DFT results

## AlGa4Pt3Sr2 (P-4m2, tetragonal)
DFT (r2SCAN) results
absorption of a small sphere in water (400 to 700 nm): 26 μm²/μm³
absorption of a small sphere in water (700 to 1350 nm): 5.4 μm²/μm³

## Ba2CuIr (Amm2, orthorhombic)
DFT (r2SCAN) results
volume: 29.7 Å³/atom